DFT results

- In2GaAs2Sb (P-3m1), -0.8% biaxial strain in the (0001) plane: r2SCAN lowest zone-center optical phonon frequency (negative if imaginary) 54.75 1/cm
- FeTe, 2D sheet: PBE lowest zone-center optical phonon frequency (negative if imaginary) 85.49 1/cm
- Si (C2/m), +1.6% biaxial strain in the (001) plane: PBE lowest zone-center optical phonon frequency (negative if imaginary) 94.75 1/cm
- trigonal K2PdC2 (#164): PBEsol lowest zone-center optical phonon frequency (negative if imaginary) 54.38 1/cm, direction-averaged optical dielectric constant 5.603, orientationally averaged refractive index in the long-wavelength limit 2.367
- YTiO3 (R-3c): SevenNet-0 (machine-learned potential) lowest zone-center optical phonon frequency (negative if imaginary) -125.9 1/cm
- cubic Ca2TiReO6 (#225): MACE-MPA-0 (machine-learned potential) lowest zone-center optical phonon frequency (negative if imaginary) -191.7 1/cm
- TaSi5C6 (P3m1): PET-OMat-S (machine-learned potential) lowest zone-center optical phonon frequency (negative if imaginary) 73.29 1/cm
- trigonal La2O2Se (#164), ε_biax = -0.5% in the (10-10) plane: PBEsol lowest zone-center optical phonon frequency (negative if imaginary) 105.4 1/cm, direction-averaged optical dielectric constant 5.745, orientationally averaged refractive index in the long-wavelength limit 2.397